Simulation summary

BiSn4PTe4 [Cm], (31-2) surface
functional: r2SCAN
surface energy γ: 0.3 J m⁻²